DFT (r2SCAN) gives HfFeF6 (space group R-3m) a D_calc of 4.346 g/cc, a mean nearest-neighbour distance of 2.007 Å, a unit cell dimension a of 5.738 Å, a length of lattice vector c of 14.00 Å and a ⟨d_NN⟩ (Hf site, 6-fold coordination) of 2.001 Å.

DFT-PBEsol predicts that Sc4GaN5 (space group Immm) has a D_calc of 4.896 g/cc, a mean nearest-neighbour distance of 2.194 Å, a unit cell dimension a of 3.130 Å, a unit-cell parameter b of 4.458 Å, a length of lattice vector c of 15.54 Å and a ⟨d_NN⟩ (Ga site, 6-fold coordination) of 2.188 Å.

DFT (r2SCAN) predicts that Rh3PdTi4La2 (space group Amm2) has a D_calc of 7.293 g/cc, a mean nearest-neighbour distance of 2.684 Å, a unit cell dimension a of 6.143 Å, a unit-cell parameter b of 6.145 Å, a length of lattice vector c of 10.67 Å and a Rh–neighbour distance averaged over the 5 closest atoms of 2.557 Å.

DFT-PBEsol predicts that Zr3Ag3Cu2 (space group P-62m) has a D_calc of 8.509 g/cc, a mean nearest-neighbour distance of 2.709 Å, a unit cell dimension a of 7.035 Å, a length of lattice vector c of 3.298 Å and a ⟨d_NN⟩ (Ag site, 10-fold coordination) of 2.925 Å.

DFT-PBEsol predicts that MgAuAs (space group P63mc) has a D_calc of 8.564 g/cc, a mean nearest-neighbour distance of 2.687 Å, a unit cell dimension a of 4.284 Å, a length of lattice vector c of 7.227 Å and a ⟨d_NN⟩ (Mg site, 12-fold coordination) of 3.089 Å.

DFT (r2SCAN) predicts that AlLa2Si2 (space group Immm) has a D_calc of 5.082 g/cc, a mean nearest-neighbour distance of 2.780 Å, a unit cell dimension a of 4.257 Å, a unit-cell parameter b of 5.806 Å, a length of lattice vector c of 9.544 Å and a ⟨d_NN⟩ (Al site, 4-fold coordination) of 2.718 Å.

r2SCAN+D3(BJ) predicts that BiSbTe3 (space group P2/m) has a D_calc of 6.987 g/cc, a mean nearest-neighbour distance of 3.046 Å, a unit cell dimension a of 7.522 Å, a unit-cell parameter b of 4.333 Å, a length of lattice vector c of 10.71 Å and a β (conventional cell) of 103.6 degrees.

When TiC (cubic, Fm-3m) is measured, the density is 4.9 g/cm³. DFT (r2SCAN) predicts that TiC (space group I4/mmm) has a D_calc of 4.906 g/cc, a mean nearest-neighbour distance of 2.164 Å, a unit cell dimension a of 3.060 Å, a length of lattice vector c of 4.329 Å and a ⟨d_NN⟩ (C site, 9-fold coordination) of 2.463 Å.

DFT (r2SCAN) predicts that GaPt5 (space group P-62m) has a D_calc of 19.09 g/cc, a mean nearest-neighbour distance of 2.764 Å, a unit cell dimension a of 4.792 Å, a length of lattice vector c of 4.571 Å and a ⟨d_NN⟩ (Ga site, 12-fold coordination) of 2.780 Å.

DFT (r2SCAN) predicts that MgCdZn2Te3S (space group Cm) has a D_calc of 4.925 g/cc, a mean nearest-neighbour distance of 2.536 Å, a unit cell dimension a of 8.678 Å, a unit-cell parameter b of 8.569 Å, a length of lattice vector c of 6.188 Å and a β (conventional cell) of 90.27 degrees.

DFT (r2SCAN) predicts that Ga6AlN7 (space group I-4m2) has a D_calc of 5.737 g/cc, a mean nearest-neighbour distance of 1.935 Å, a unit cell dimension a of 3.169 Å, a length of lattice vector c of 31.33 Å and a ⟨d_NN⟩ (N site, 4-fold coordination) of 1.940 Å.

Experimentally, InVO4 (phase not stated) has a density of 4.61 g/cm³ (crystalline phase). DFT (r2SCAN) gives InVO4 (space group Pnc2) a D_calc of 5.583 g/cc, a mean nearest-neighbour distance of 1.811 Å, a unit cell dimension a of 4.983 Å, a unit-cell parameter b of 4.665 Å, a length of lattice vector c of 5.878 Å and a min. NN distance for In of 2.134 Å.

DFT (r2SCAN) predicts that ordered GaP0.8As0.2 (space group Imm2) has a D_calc of 4.387 g/cc, a mean nearest-neighbour distance of 2.367 Å, a unit cell dimension a of 3.886 Å, a unit-cell parameter b of 19.42 Å, a length of lattice vector c of 5.490 Å and a ⟨d_NN⟩ (Ga site, 4-fold coordination) of 2.379 Å.

DFT (r2SCAN) gives RuTa3 (space group Fm-3m) a D_calc of 16.03 g/cc, a mean nearest-neighbour distance of 2.788 Å, a unit cell dimension a of 6.438 Å and a ⟨d_NN⟩ (Ta site, 8-fold coordination) of 2.788 Å.

DFT (r2SCAN) gives GaZnBa (space group P6_3/mmc) a D_calc of 5.257 g/cc, a mean nearest-neighbour distance of 2.894 Å, a unit cell dimension a of 4.387 Å, a length of lattice vector c of 10.33 Å and a ⟨d_NN⟩ (Ba site, 12-fold coordination) of 3.617 Å.

r2SCAN+D3(BJ) gives PbS2 (space group P6_3mc) a D_calc of 6.197 g/cc, a mean nearest-neighbour distance of 2.683 Å, a unit cell dimension a of 3.821 Å, a length of lattice vector c of 11.50 Å and a ⟨d_NN⟩ (Pb site, 6-fold coordination) of 2.684 Å.

DFT (r2SCAN) predicts that Au2Ag6TeSe3 (space group R3) has a D_calc of 8.414 g/cc, a mean nearest-neighbour distance of 2.643 Å, a unit cell dimension a of 7.473 Å, a length of lattice vector c of 17.21 Å, a Se–neighbour distance averaged over the 7 closest atoms of 2.791 Å and a Te–neighbour distance averaged over the 7 closest atoms of 2.866 Å.

Measurements on Bi2Cs3Cl9 (P-3m1) find a = 7.671, c = 9.458 Å (trigonal high-temperature modification, single crystal, 298 K, single-crystal X-ray diffraction). Measurements on Bi2Cs3Cl9 (Pnma) find a density of 3.848 g/cm³ (298 K). hybrid DFT (HSE06) predicts that trigonal Bi2Cs3Cl9 (space group P-3m1) has a D_calc of 3.720 g/cc, a mean nearest-neighbour distance of 2.906 Å, a unit cell dimension a of 7.803 Å, a length of lattice vector c of 9.615 Å and a ⟨d_NN⟩ (Bi site, 3-fold coordination) of 2.579 Å.

DFT (r2SCAN) predicts that RbNa2PS4 (space group I-42m) has a D_calc of 2.329 g/cc, a mean nearest-neighbour distance of 2.411 Å, a unit cell dimension a of 7.039 Å, a length of lattice vector c of 8.365 Å and a ⟨d_NN⟩ (Rb site, 8-fold coordination) of 3.474 Å.

Experimentally, unstrained Cu3AsS4 (enargite, Pmn21) has a density of 4.4 g/cm³ (X-ray cell). DFT (r2SCAN) gives Cu3AsS4 (space group P-43m) ((001) in-plane biaxial strain of +1.6%) a D_calc of 4.445 g/cc, a mean nearest-neighbour distance of 2.282 Å, a d_min(S–first shell) of 2.277 Å, a longest S bond length in the first coordination shell of 2.308 Å and a strain perpendicular to the (001) plane of -2.008 %.

r2SCAN+rVV10 gives TeOBr2I2 (space group C2/m) a D_calc of 5.144 g/cc, a mean nearest-neighbour distance of 2.513 Å, a unit cell dimension a of 11.32 Å, a unit-cell parameter b of 4.046 Å, a length of lattice vector c of 8.378 Å and a β (conventional cell) of 110.4 degrees.

DFT (r2SCAN) predicts that Ga7PBi6 (space group I-4m2) has a D_calc of 6.980 g/cc, a mean nearest-neighbour distance of 2.680 Å, a unit cell dimension a of 4.400 Å, a length of lattice vector c of 43.58 Å and a ⟨d_NN⟩ (Bi site, 4-fold coordination) of 2.728 Å.

DFT (r2SCAN) gives InAu3 (space group P4/mmm) a D_calc of 15.47 g/cc, a mean nearest-neighbour distance of 2.812 Å, a unit cell dimension a of 3.665 Å, a length of lattice vector c of 5.643 Å and a ⟨d_NN⟩ (In site, 12-fold coordination) of 3.051 Å.

hybrid DFT (HSE06) predicts that Mg2Cd2HgSeTe4 (space group Cm) has a D_calc of 5.298 g/cc, a mean nearest-neighbour distance of 2.733 Å, a unit cell dimension a of 23.67 Å, a unit-cell parameter b of 4.565 Å, a length of lattice vector c of 6.405 Å and a β (conventional cell) of 105.6 degrees.